{"formula": "HfO2", "sg": "Pca21", "case": "C on O's site next to Mg on Hf's site, charge +1, spin 1/2, on the O site with 3 Hf at a mean 2.10 Å, about C1 symmetry, nucleus: Hf with 7 O at 2.10 to 2.29 Å, 2.99 Å from the atom with the most spin", "xc": "hybrid DFT (HSE06)", "remark": "the electron may be partly the host's own; the isotropic part lacks core polarization", "hafnium-177 hyperfine interaction tensor eigenvalue closest to zero [MHz]": 34.8, "¹⁷⁷Hf HFC principal value Aii (second largest in magnitude) [MHz]": 35.1, "largest-magnitude principal value of the ¹⁷⁷Hf hyperfine tensor [MHz]": 40.7}